Crystal	Symmetry	System	Functional	Remark	Result
adsorbate-free W(110) surface	-	ordered monolayer of the thiol C7H8S (R-SH → RS* + ½ H2, R = benzyl)	r2SCAN+rVV10 on rev-vdW-DF2 geometries	not checked against measurements; a small difference, which magnifies errors	reaction energy per added molecule (on going from 3.54 to 4.04 per nm², negative if favourable) -2.5 eV; reaction energy per added molecule (on going from 4.04 to 4.72 per nm², negative if favourable) -2.5 eV
NH(ads) + O(ads) → OH(ads) + N(ads) on Al-terminated Al₃Ta(110)	-	-	rev-vdW-DF2	this method missed its lab check	activation barrier from the separately adsorbed reactants 1.13 eV
carbon substituted for silicon at the (101) twin boundary in MnP-structured NiSi	-	1.98 solute atoms per nm²	LAK + Landauer transport	the same calculation in r2SCAN missed its lab check on pure metals' clean boundaries; a lower structure may exist; may not be converged	specific resistance added to the clean boundary's 0.78 fΩ m²; specific resistance 2.54 fΩ m²; mean electron reflection probability 61.1 %; Landauer conductance per area 0.2408 ×10¹⁵ S/m²
underdense amorphous InGaZnO₄ of density 5.24 g/cm³	-	In atom (bonded to 5 O; 2.74 Å from the defect) at interstitial H (charge -1; as a hydroxyl; nearest metals Ga at 2.5 Å, Ga at 2.7 Å, In at 2.7 Å, Ga at 3.3 Å and Zn at 3.3 Å)	HSE06 on r2SCAN geometries	such values missed their lab check, which had only other elements; a learned potential made the glass; metals trap two of the electrons, and in HSE06 such forms are almost never as stable as charge +1; includes a lasting rearrangement of the glass	quadrupole coupling C_Q of ¹¹⁵In 196 MHz
monoclinic Ga₂O₃	-	Ni_Ga, in its lowest form at each charge	DD-r2SCAN	not checked against measurements	transition level above valence band (0/-1) 2.15 eV; pressure coefficient of the transition level's height above the valence band (0/-1) 31 meV/GPa; pressure coefficient of the transition level's depth below the conduction band (0/-1) 14 meV/GPa
TeZn	-	-	r2SCAN meta-GGA	-	highest phonon frequency 6.06 THz; direction-averaged slow transverse sound speed 2.03 km/s; direction-averaged fast transverse sound speed 2.37 km/s; direction-averaged longitudinal sound speed 3.90 km/s
NiCl2(10-14)	-	ligand transfer Cl* + HI → I* + HCl, which hands I to a top Ni atom (originally bonded to 5 Cl), 1.44 nm² cell	RPBE//r2SCAN+rVV10	r2SCAN+rVV10 missed its lab check on barriers; the saddle may be that of another motion	activation barrier (from the adsorbed state) 0.57 eV; transition-state energy (relative to the separated reactants) 0.60 eV; reverse barrier (from the adsorbed products) 0.49 eV
In₂O₃ with an amorphous structure	-	In atom (bonded to 5 O and 1 H; to 6 O without the defect; 2.32 Å from the defect) at an O vacancy holding one H (charge +1; as H on metal; the missing O was bonded to 4 In; nearest metals In at 1.9 Å, In at 2.2 Å, In at 2.3 Å, In at 2.5 Å and In at 3.7 Å)	HSE06 on r2SCAN geometries	such values missed their lab check, which had only other elements; a learned potential made the glass	quadrupole coupling C_Q of ¹¹⁵In 291 MHz
amorphous In-Ga-Zn oxide (In:Ga:Zn = 2:1:3)	-	O atom (bonded to 3 In and 1 Ga; 3.98 Å from the defect) at an O vacancy (charge 0; the missing O was bonded to 2 In and 1 Zn; nearest metals Zn at 1.7 Å, In at 1.9 Å, In at 2.1 Å, In at 3.3 Å and Zn at 3.5 Å)	r2SCAN meta-GGA	such values missed their lab check; a learned potential made the glass; it may ionize in a larger cell	quadrupole coupling C_Q of ¹⁷O 2.11 MHz; field-gradient asymmetry η 0.37
amorphous SiO₂ after drying, with exposed, strained Si and a free OH coverage of 1.4 per nm²	-	Si3H8 adsorbed, 1.45 nm² cell, gas at 10 Pa	transition-state theory on optB88-vdW//r2SCAN+rVV10	not checked against measurements; one patch of a glass that a learned potential made; the slab has a lower form	log10 of the equilibrium fractional coverage by the intact molecule, ignoring reactions (250 °C) -6.4
Si	-	Ge_Si-Oᵢ complex, charge 0, C1 but nearly Cs symmetry, local vibrational mode: the 2nd highest of 2, mostly of atoms other than the defect's O	HSE06 at r2SCAN's lattice	-	harmonic wavenumber (64-site cell, one k-point) 635 cm-1
P6_3mc ZnO with a substitutional Ge_Zn concentration of 5.9×10²⁰ cm⁻³ (1.39% of Zn sites)	-	periodic array of neutral dopants, at the undoped r2SCAN lattice, no spin-orbit coupling	r2SCAN meta-GGA	not checked against measurements	Fermi level above the conduction band edge (undoped host with as many electrons in rigid bands) 1.216 eV; density of states at the Fermi level (undoped host with as many electrons in rigid bands) 2e+21 per eV per cm³
rhombohedral Bi2Te3	R-3m	interstitial B	r2SCAN+rVV10 with HSE06 band edges	a lower state may be missing; this method missed its lab check on levels	zero phonon line (electron capture at charge +2) 0.58 eV; relaxation energy (electron capture at charge +2) 0.51 eV
the reaction SiI3CH3* → SiI2CH3* + I* on Si-terminated TaSi2(10-12)	-	-	harmonic transition-state theory on r2SCAN+rVV10//rev-vdW-DF2	the same calculation in rev-vdW-DF2 missed its lab check on barriers	log10 of the forward rate constant in s⁻¹ (200 °C) 8.8; log10 of the forward rate constant in s⁻¹ (300 °C) 9.4; log10 of the forward rate constant in s⁻¹ (400 °C) 9.9; log10 of the reaction probability per collision from the gas (300 °C) -2.5
the bcc Mo(110) / fluorite AuAl2(110) junction	-	listed from the bottom up, matched at 4:1 surface cells, strained by up to 2.4%, close-packed rows parallel	r2SCAN meta-GGA	this method missed its lab check; an idealized interface	work of adhesion (between the lower Mo and the upper AuAl2) 3.60 J/m²
the reaction C2H5* → CH3CH* + H* on Si-terminated tetragonal WSi2(112)	-	-	rev-vdW-DF2	the barrier may be too low, as DFT didn't follow the whole path	C-H distance in the transition state (breaking bond) 1.74 Å; magnitude of the transition state's imaginary frequency (rigid slab) 705 cm-1; net Bader charge on the adsorbate in the transition state -1.08 e; zero-point correction to the forward barrier -0.16 eV
Mo(110) (clean surface)	-	reaction Hf(NMe2)4 → Hf(NMe2)3* + NMe2* (Hf(NMe2)4 = tetrakis(dimethylamido)hafnium) at a full inhibitor layer of 3-hexyne (bound by hexyne → C6H9* + ½ H2; 3.3 per nm²), 1.54 nm² cell, gas at 10 Pa	transition-state theory on r2SCAN+rVV10	not checked against measurements; a structure isn't fully relaxed; from a constrained structure, not a true saddle; with estimated vibrations	log10 of the prefactor of the reaction from the adsorbed state in s⁻¹ (250 °C) 9.0; log10 of the rate constant of the reaction from the adsorbed state in s⁻¹ (250 °C) -23.3
B-substituted GaAs (F-43m, Ga-site dopant fraction 6.25%, dopant concentration 1.4×10²¹ cm⁻³)	-	periodic array of neutral dopants, at the undoped r2SCAN lattice, no spin-orbit coupling	LAK on r2SCAN geometries	not checked against measurements	dopant scattering potential for electrons (rms matrix element times cell volume, between states 1.11 Å⁻¹ apart and 0.41 eV from the band edge) 33 eV Å³
the aqueous cleavage of the Ge-Ge bond of Ge(GeH3)2(OH)-GeH3 (a cluster model of germanium) by water	-	3 further explicit waters, in pure water, direct path with no adduct	ωB97M-V/SMD//B3LYP-D4	this method missed its lab check; the change with temperature is unreliable; rough, as its top isn't a saddle; ωB97M-V's barriers for Ge and SiGe are far above those from measured etch rates	Gibbs energy barrier at 80 °C (largest rise from the reactants or any minimum reached first) 151.5 kJ/mol; log10 of the Eyring rate per bond in s⁻¹ (80 °C, in pure water) -9.5; Gibbs energy barrier at 160 °C (largest rise from the reactants or any minimum reached first) 164.9 kJ/mol; log10 of the Eyring rate per bond in s⁻¹ (160 °C, in pure water) -6.9
gaseous TaEtCl	-	name: chloro(ethyl)tantalum	binary-encounter-Bethe (BEB) theory on Hartree-Fock orbitals with an ωB97M-V threshold	not checked against measurements; Hartree-Fock's electronic state may differ from DFT's; a ground state's spin is unsure	electron-impact ionization rate coefficient (Maxwellian electrons, kT = 2 eV) 8.6e-16 m³/s; electron-impact ionization rate coefficient (Maxwellian electrons, kT = 3 eV) 5e-15 m³/s; electron-impact ionization rate coefficient (Maxwellian electrons, kT = 5 eV) 2.6e-14 m³/s; electron-impact ionization rate coefficient (Maxwellian electrons, kT = 10 eV) 1.1e-13 m³/s
amorphous In-Ga-Zn oxide (In:Ga:Zn = 2:2:1)	-	Ga atom (bonded to 4 O at 1.81 to 1.87 Å) (the lower in coupling of 2 such), defect-free, quenched sample 8	r2SCAN meta-GGA	such values missed their lab check; a learned potential made the glass	quadrupole coupling C_Q of ⁷¹Ga -16.7 MHz; field-gradient asymmetry η 0.80
Heusler AlCu₂Ti	-	-	r2SCAN+SOC	not checked against measurements	Fermi surface area summed over both spins 26.6 Å⁻²; mean Fermi velocity 5.52 ×10⁵ m/s; density of states at the Fermi level 0.402 states/(eV atom)
B₄VY	Pbam	r2SCAN structure, axes c < a < b	r2SCAN meta-GGA	-	ballistic conductance per area (across the (001) plane) 0.207 ×10¹⁵ S/m²; ballistic conductance per area (across the (100) plane) 0.121 ×10¹⁵ S/m²; ballistic conductance per area (across the (010) plane) 0.173 ×10¹⁵ S/m²; ballistic conductance per area (across the (110) plane) 0.137 ×10¹⁵ S/m²; ballistic conductance per area (across the (101) plane) 0.191 ×10¹⁵ S/m²; ballistic conductance per area (across the (011) plane) 0.206 ×10¹⁵ S/m²
reaction CH₂C(C)CH₂* + O* → CH₂C(C)CH* + OH* on the Ru(101̄1) surface	-	-	harmonic transition-state theory on RPBE//rev-vdW-DF2	-	log10 of the forward rate constant in s⁻¹ (200 °C, per site at unit coverages) -3.7; log10 of the forward rate constant in s⁻¹ (300 °C, per site at unit coverages) -0.7; log10 of the forward rate constant in s⁻¹ (400 °C, per site at unit coverages) 1.4; log10 of the backward rate constant in s⁻¹ (300 °C, per site at unit coverages) 4.2